Calculated properties

compound, symmetry, method, remark, energy of formation [eV per atom]
TiNi2P2, "P-3m1, #164", WC, -, -0.8
Cr4NiGaS8, "F-43m, #216", PET-OMat-S (machine-learned potential), -, -0.7
W2NiAl3, "R-3m, #166", hybrid DFT (HSE06), -, -0.3
TiTaAl2, "P2/m, #10", DFT (r2SCAN), -, -0.1
Ca2CdO3, "Immm, #71", DFT (r2SCAN), -, -2.6
Ba2MgAlBO6, "R3m, #160", SevenNet-l3i5+D3(BJ) (machine-learned potential), -, -2.8
Sc2RhZn, "P4/mmm, #123", MACE-MPA-0 (machine-learned potential), -, -0.7
Ta5TiN6, "Imm2, #44", hybrid DFT (HSE06), doubtful: it includes the strain energy of another functional's geometry, -1.4
Au3InSb, "P-6m2, #187", WC, -, 0.0
Na3LaAc2Te6, "C2/m, #12", PET-OMat-S (machine-learned potential), -, -1.4
AgZr2Sn, I4/mmm, hybrid DFT (HSE06), -, -0.3
Rb2Na2HfS4, C222, AM05, doubtful: it includes the strain energy of another functional's geometry, -1.3
Be2HgZnTe4, "P3m1, #156", DFT (r2SCAN), -, -0.3
Pt2PdAl, Fmmm, DFT (r2SCAN), -, -0.7
AlGaPSb, "Cc, #9", DFT (r2SCAN), -, -0.4
MgLaRh4, "F-43m, #216", TM, -, -0.4
MgZnS2, "I-42d, #122", DFT (r2SCAN), -, -1.3
RbRhTe2, R3m, RPA@r²SCAN, -, -0.7
Rh3P3I4Cl2, "Cm, #8", r²SCAN+rVV10, doubtful: it includes the strain energy of another functional's geometry, -0.7
Mg2Cd3S2Te3, Imm2, DFT (PBEsol), -, -0.7
Mg2Zn4SSe2Te3, Pm, r²SCAN-L, doubtful: it includes the strain energy of another functional's geometry, -0.8
Cs2HgGeSe4, "I-4, #82", DFT (r2SCAN), -, -0.8
ScZrSi2P2, "P4mm, #99", DFT (r2SCAN), -, -0.7
Y2Si3, "Imm2, #44", MACE-MPA-0 (machine-learned potential), -, -0.6
InGaSSe, "P6_3mc, #186", vdW-DF, -, -0.6
In2Ga2AlSb5, "R3m, #160", PET-OMAD-S (machine-learned potential), -, -0.1
MoRu2Ag, "P4/mmm, #123", DFT (PBEsol), -, 0.3
Mg2Se3S, "Pm, #6", r²SCAN+D4, doubtful: it includes the strain energy of another functional's geometry, -0.9
LaCu4In, "Cmmm, #65", r²SCAN+SOC, -, -0.2
La2RuZn3, "R-3m, #166", DFT (PBEsol), -, -0.3
TiPtCu2, "P4/mmm, #123", DFT-LDA, -, -0.3
Sn3SeTe2, P-3m1, PET-OMAD-S (machine-learned potential), -, -0.3